Calculations on a single H₂O (molecular or dissociated into 2 OH) in a-GaZnO (Ga:Zn = 2:1) (relative to water vapour, E_F at the CBM) with DFT-r2SCAN (remark: a learned potential made the glass; not checked against measurements, and a related check on crystals missed; without dispersion) yield a spread (standard deviation) of the formation energy across near-void sites, charge state 0, dissociated into two hydroxyls of 0.37 eV and a standard deviation over sites beside voids of the formation energy, charge 0, intact molecule of 0.11 eV.

Calculations on (O₂)_i in a-GaZnO (Ga:Zn = 1:2) (E_C − E_F = 0 eV, reference: O₂(g)) with DFT-r2SCAN (remark: a learned potential made the glass; not checked against measurements, and a related check on crystals missed; without dispersion) yield a standard deviation of the energy of formation at charge 0 across sites neighbouring voids of 0.27 eV, a standard deviation of the energy of formation at charge -1 across sites neighbouring voids of 0.33 eV and a standard deviation of the energy of formation at charge -2 across sites neighbouring voids of 0.34 eV.

With DFT-r2SCAN, we obtain for the H2O/2OH defect from one additional water molecule in amorphous In-Ga-Zn-O (cation composition 1:4:1) (relative to water vapour, E_F at the CBM) (remark: a learned potential made the glass; not checked against measurements, and a related check on crystals missed; without dispersion) a spread (standard deviation) of the formation energy across near-void sites, charge state 0, dissociated into two hydroxyls of 0.33 eV and a standard deviation over sites beside voids of the formation energy, charge 0, intact molecule of 0.21 eV.